Calculated properties

Task: estimate the LAK on r²SCAN geometries result for SnO2 (P42/mnm) with Ta on 2.08% of the Sn sites (5.7×10²⁰ cm⁻³) (periodic array of neutral dopants, at the undoped r2SCAN lattice, no spin-orbit coupling) (remark: the same calculation in HSE06 missed its lab check).
Answer: calculated change in the gap between the host-like VBM and CBM on doping 0.049 eV

Task: estimate the LAK on r²SCAN geometries result for InGaZnO4 (R3m) with Nb on 25% of the Ga sites (3.1×10²¹ cm⁻³) (crystal with Ga and Zn in separate layers, periodic array of neutral dopants, at the undoped r2SCAN lattice, site symmetry m, no spin-orbit coupling) (remark: the same calculation in HSE06 missed its lab check; another form is close in energy, and other methods may prefer it; dopant states pin the Fermi level, so the carrier count is an estimate).
Answer: calculated change in the gap between the host-like VBM and CBM on doping 0.226 eV